gaseous SiBr(OMe)2, name: bromodimethoxosilicon | ωB97X-D3(BJ) | zero-point vibrational energy (ZPVE): 2.373 eV
2H-WS₂ (P6₃/mmc), Pb atom occupying a W lattice site | r²SCAN+rVV10 | r_min(Pb–S), charge state q = -1: 2.57 Å | off-center displacement of Pb (charge state -1): 0.08 Å | r_min(Pb–S), charge state q = -2: 2.57 Å | off-center displacement of Pb (charge state -2): 0.13 Å
RuCp2 adsorbed on fluorinated α-Al2O3(0001), with 15.3 bridging F per nm², coverage 0.73 per nm², intact | r²SCAN+rVV10 | surface deformation energy: 0.00 eV | deformation energy of the adsorbate: 0.00 eV | adsorbate-slab interaction energy, excluding deformation energies: -0.42 eV | nonlocal vdW term of the adsorption energy: -0.35 eV
amorphous SiO2 with 4.1 Si-CH3 per nm², O atom (in C5H8O2; bonded to C, and to Si of the surface) of reacted acetylacetone (enol) (turned into C6H11O2 (with CH3 from the slab, on Si)), coverage 0.69 per nm² | r²SCAN ΔSCF on r²SCAN+rVV10 geometries (remark: its lab check passed, but had no case like this; one small patch, and a learned potential made the glass; other products may be lower) | O 1s binding energy (referenced to the vacuum level of the adsorbate-free surface, calibrated to one measured line): 537.55 eV | O 1s BE shift from the substrate signal: 0.21 eV | initial-state contribution to the O 1s core-level shift relative to the substrate peak: 0.19 eV | final-state contribution to the O 1s core-level shift relative to the substrate peak: 0.02 eV